Calculated properties

Q: What does r²SCAN+rVV10 with HSE06 band edges give for the δ-Ni2Si(101)/hexagonal BN(0001) interface (remark: this method failed a lab check: a barrier's change between two metals on one substrate)?
A: The n-type SBH is 2.53 eV and the p-type SBH is 2.99 eV.

Task: estimate the r²SCAN with HSE06 band edges result for TaSi2 on top of SiGe(100).
Answer: n-type SBH 0.723 eV and p-type SBH 0.311 eV

Q: What does r²SCAN+rVV10 with HSE06 band edges give for the fcc Ni(111)/trigonal AlPO4(0001) interface (remark: this method failed a lab check: a barrier's change between two metals on one substrate)?
A: The n-type SBH is 3.02 eV and the p-type SBH is 4.82 eV.

Q: What does r²SCAN with HSE06 band edges give for MoSi2 on BAs(110) (remark: this method failed a lab check: a barrier's change between two contacts on one III–V crystal; this method failed a lab check: a barrier's change between two nitrides or other such compounds on Si or Ge)?
A: The n-type SBH is 1.60 eV and the p-type SBH is 0.164 eV.

Task: estimate the r²SCAN+rVV10 with HSE06 band edges result for the delafossite PtCoO2(01-12)/cubic ZrO2(110) interface, coincidence cell 3 (remark: this method failed a lab check: a barrier's change between two metals on one substrate).
Answer: n-type SBH 2.28 eV and p-type SBH 2.72 eV

Q: What does r²SCAN+rVV10 with HSE06 band edges give for Cr(110)/LaAlO3(10−10)?
A: The n-type SBH is 1.64 eV.

Task: estimate the r²SCAN+rVV10 with HSE06 band edges result for the fcc Al(110)/tetragonal CdAs2(100) interface, coincidence cell 3 (remark: this method failed a lab check: a barrier's change between two metals on one substrate).
Answer: n-type SBH 0.157 eV and p-type SBH 0.752 eV

Task: estimate the r²SCAN+rVV10 with HSE06 band edges result for the α-Pt2Si(101)/orthorhombic GeF2(101) interface (remark: this method failed a lab check: a barrier's change between two metals on one substrate).
Answer: n-type SBH 1.48 eV and p-type SBH 3.66 eV

Q: What does r²SCAN+rVV10 with HSE06 band edges give for Fm-3m Cu(111) on Pm-3m Ca3PN(110) (remark: this method failed a lab check: a barrier's change between two metals on one substrate)?
A: The n-type SBH is 1.64 eV and the p-type SBH is -0.0219 eV.

Q: What does r²SCAN+rVV10 with HSE06 band edges give for Pd(001) on MgAl2O4(001) (spinel structure)?
A: The n-type SBH is 3.80 eV.

Task: estimate the r²SCAN+rVV10 with HSE06 band edges result for monolayer PtSe2 on Sb(0001) (remark: this method failed a lab check: a barrier's change between two contacts, against spectra).
Answer: n-type SBH 0.414 eV and p-type SBH 1.33 eV

Task: estimate the r²SCAN+rVV10 with HSE06 band edges result for the hexagonal C(0001)/rhombohedral NaBiO3(0001) interface (remark: this method failed a lab check: a barrier's change between two metals on one substrate).
Answer: n-type SBH -0.0175 eV and p-type SBH 2.65 eV